compound & space group & case & method & remark & result \\
\hline
platinum pernitride & Pa-3 & germanium atom occupying a nitrogen lattice site, 1-in-16 replacement & r²SCAN+D3(BJ)-ATM & doubtful: the moment doesn't fit the electron count, so bands are partly filled on this k-mesh & calculated max. energy gap near EF 0.438 eV; calculated highest occupied to lowest unoccupied eigenvalue gap 0.000 eV \\
BaSr3Cu4O6 & P1 & - & MACE-MPA-0+D3(BJ) (machine-learned potential) & - & formation energy -1.80 eV per atom \\
Be2SeTe & I-42d & (110) facet, film 11.4 angstroms in thickness & HSE06 & - & γ_surf 0.46 J/m2 \\
Ti2ZrMoSe8 & C2/m & - & r2SCAN & - & DOS within ~0.4 eV of EF 0.307 states/eV per atom; spin polarization P close to the Fermi level 51.24 %; maximum atom-resolved spin moment 1.600 μB \\